DFT results

CoPSe (cobalt phosphoselenide) in P2_1/c was studied in HSE, where its computed energy gap equals 0.95 eV. Within r²SCAN, MgPd6Al8 in R-3 is found to have a resistivity–mean free path product along the worst axis of 18.1 ×10⁻¹⁶ Ω m². Within r²SCAN, VCrMn2 in P4/mmm is found to have an optical reflectivity R at 450 nm of 47 %, an optical reflectivity R at 550 nm of 50 %, an optical reflectivity R at 633 nm of 46 % and an optical reflectivity R at 650 nm of 46 %. Within r²SCAN, V2Pd9Sn in P4/mmm is found to have a volume of 15.1 Å3/atom. Within r²SCAN, V3Cr8Al in P3m1 is found to have a mean Bader atomic volume of vanadium of 11.1 Å^3, a mean Bader atomic volume of chromium of 13.2 Å^3 and a mean Bader atomic volume of aluminum of 9.3 Å^3. quadruple perovskite BiMn7O12 in C2/m was studied in r²SCAN+U, where its computed energy gap equals 0.00 eV. Ca2Zn15Ga2 in R-3m was studied in r²SCAN, where its absorption cross section per particle volume (C_abs/V) for a small sphere immersed in water, 400 to 700 nm equals 8.0 μm²/μm³ and its absorption cross section per particle volume (C_abs/V) for a small sphere immersed in water, 700 to 1350 nm equals 3.2 μm²/μm³. Within r²SCAN, PdPt2Be3 in P-3m1 is found to have a L* of 77, an a* (CIELAB colour) of 2, a CIELAB b* of 6 and a CIELAB chroma C* of 6.